crystal & system & theory & closest approach of the molecule's H to any surface W atom [Å] & precursor Mo height relative to the top of the undisturbed layer (highest heavy atom) [Å] & net Bader charge on the adsorbed molecule [e] \\
\hline
bare tungsten(110) & dicarbonyl(methylcyclopentadienyl)(nitrosyl)molybdenum adsorbed on a full inhibitor layer of butanethiol (bound by BuSH → C4H9* + S* + ½ H2; 2.7 per nm²), less one molecule per cell,, 1.48 nm² supercell & r2SCAN+rVV10 & 2.63 & 0.9 & -0.07 \\